{"formula": "Ag2BiNi3", "sg": "P-6m2", "xc": "SevenNet-0 (machine-learned potential)", "cell volume per atom [A^3/atom]": 17.3}
{"formula": "NiSc3Zn2", "sg": "P4/mmm", "xc": "LDA", "cell volume per atom [A^3/atom]": 16.4}